Computed values

monoclinic Rb2Na2Cd2Te3Se in Pm, no. 6 was studied in LDA (remark: doubtful: it includes the strain energy of another functional's geometry), where its RbNaCdTe2–RbNaCdSe2 mixing energy (P2/m endmembers as reference) equals 3.895 meV/atom.
Within vdW-DF-cx, monoclinic Rb2Na2Cd2TeSe3 in Pm, no. 6 is found to have a RbNaCdTe2–RbNaCdSe2 mixing energy (P2/m endmembers as reference) of 5.166 meV/atom.